crystal & space group & system & method & result \\
\hline
Sr2OTe & Cmcm & (110) surface, 12.2 Å film & HSE06 hybrid DFT & ionization potential 4.8 eV \\
Cu2GeS3 & Imm2 & Na_Cu defect, 10% Na & DFT (PBEsol) & electronic density of states near the Fermi level (within about 0.4 eV) 0.149 states/eV per atom \\